CoPdNi (space group P3m1) (+3% biaxial strain in the (11-20) plane) was studied in EAM (force field), where its strain energy per atom equals 17.93 meV/atom and its average in-plane normal stress (+ tensile, − compressive) equals 7.450 GPa.
Within revPBE, Cs2InAlH6 (cesium indium aluminum hydride) (space group Fm-3m) is found to have a theoretical lowest direct bandgap of 1.345 eV.
TaNbMo2Co8 intermetallic (space group P3m1) (+1% uniaxial deformation along [1-100]) was studied in r2SCAN (remark: doubtful), where its V/N equals 12.7 A^3/atom.
Within PBEsol+U, HfZrNb2O8 (hafnium zirconium niobium oxide) (space group Pm) is found to have a density of electronic states g(E) within roughly 0.4 eV on either side of the Fermi level of 0.398 states/eV per atom.
Ti2CoCu intermetallic (space group P4/mmm) (shear strain of +2.25% between the [100] and [001] directions) was studied in BLYP, where its density of electronic states g(E) within roughly 0.2 eV on either side of the Fermi level equals 1.295 states/eV per atom and its spin polarisation in the vicinity of the Fermi level equals -1.51 %.
YSc4GaN6 (yttrium scandium gallium nitride) (space group Cmmm) (-0.8% (010) biaxial strain) was studied in PBEsol, where its V/N equals 11.4 A^3/atom.
ZrTi7N8 (zirconium titanium nitride) (space group C2/m) (+1% (001) biaxial strain) was studied in rSCAN, where its theoretical band gap equals 0.00 eV.
LiCo2GaO4 (lithium cobalt gallium oxide) (space group C2/m) (pressure: 8 GPa) was studied in PBE, where its V/N equals 9.2 A^3/atom.
Within vdW-DF-cx, Ag5CdSn2 intermetallic (space group Pmm2) (uniaxial ε_[100] = +2%, ε_⊥ = 0) is found to have a density of electronic states g(E) within roughly 0.2 eV on either side of the Fermi level of 0.272 states/eV per atom, a strain energy per atom of 3.466 meV/atom and an axial stress under uniaxial loading (tensile positive) of 2.504 GPa.
LaBiGa2O6 (space group P4/mmm) (at 9 GPa) was studied in PBE, where its lattice parameter a equals 3.851 angstrom, its c-axis lattice parameter equals 7.691 angstrom, its theoretical density equals 8.493 g cm⁻³, its mean NN distance equals 2.082 angstrom, its minimum first-shell coordination distance d_min of Ga equals 1.914 angstrom and its distance from Ga to its farthest first-shell neighbor equals 1.931 angstrom.
WMoSe2Te2 (space group P-6m2) (-0.5% (0001) biaxial strain) was studied in r2SCAN+D3(BJ), where its strain energy per atom equals 0.761 meV/atom and its average in-plane normal stress (+ tensile, − compressive) equals -0.981 GPa.
Ba3NiGaO6 (barium nickel gallium oxide) (space group R-3c) was studied in PBE+U, where its lattice parameter a equals 10.20 angstrom and its c-axis lattice parameter equals 11.03 angstrom.